Computed values

DFT (PBEsol) gives a (010)-oriented surface of NbW (space group Cmmm) (13.5 Å film) a work function of 4.7 eV.